bixbyite In2O3 (Ia-3), Zn on In's site next to a vacancy of In, on the In site with 6 O neighbours at a mean 2.18 Å and the In site with 6 O neighbours at a mean 2.19 Å, net spin 3 μB at charge +1 and 2 μB at charge 0
functional: HISS
remark: the same atoms are lower as another defect; the spin is unsure; such values missed their lab check
spectral width of the emission at T = 0 K (e⁻ capture, initial q = +1): 0.50 eV

4H-CSi (#186), C–F defect pair (C<sub>Si</sub>–F<sub>i</sub>), on the hexagonal site of Si, net spin 0 μB at charge +1 and 1 μB at charge 0
functional: r2SCAN
remark: one charge is never the lowest (negative U); such values missed their lab check
spectral width of the emission at T = 0 K (e⁻ capture, initial q = +1): 0.46 eV
FWHM at 0 K of the luminescence from hole capture by a centre of charge 0: 0.45 eV

diamond (C), Ge–H defect pair (Ge<sub>C</sub>–H<sub>i</sub>), net spin 0 μB at charge +1 and 1 μB at charge 0
functional: DD-r2SCAN
remark: it has rearranged away from the named sites; the pair isn't bound at some charges; such values missed their lab check
spectral width of the emission at T = 0 K (e⁻ capture, initial q = +1): 0.61 eV
FWHM at 0 K of the luminescence from hole capture by a centre of charge 0: 0.18 eV

monoclinic HfO2 (P21/c), interstitial W, net spin 1 μB at charge +3 and 0 μB at charge +2
functional: DD-r2SCAN
remark: such values missed their lab check
spectral width of the emission at T = 0 K (e⁻ capture, initial q = +3): 0.46 eV

beta-Ga<sub>2</sub>O<sub>3</sub>, Na-for-Ga substitution, on the Ga site with 6 O neighbours at a mean 2.00 Å, net spin 2 μB at charge +2 and 1 μB at charge +1
functional: DD-r2SCAN
remark: such values missed their lab check
spectral width of the emission at T = 0 K (e⁻ capture, initial q = +2): 0.59 eV

wurtzite GaN (P63mc), Zn on Ga's site next to a vacancy of N, net spin 1 μB at charge +1 and 0 μB at charge 0
functional: DD-r2SCAN
remark: one charge is never the lowest (negative U); such values missed their lab check
spectral width of the emission at T = 0 K (e⁻ capture, initial q = +1): 0.42 eV

cubic Y2O3 (Ia-3), Bi on Y's site, on the Y site with 6 O neighbours at a mean 2.28 Å, net spin 1 μB at charge -1 and 0 μB at charge -2, in a metastable form at charge -1
functional: r2SCAN
remark: one charge is never the lowest (negative U); the host also self-traps holes; such values missed their lab check
FWHM at 0 K of the luminescence from hole capture by a centre of charge -2: 0.44 eV